Computed values

[GGA-PBEsol] Co2NiSn (space group P4/mmm), on the lattice of Pd2NiSn: average nearest-neighbour interatomic distance = 2.747 Å, average distance from the Co site to its 12 nearest neighbors = 2.749 Å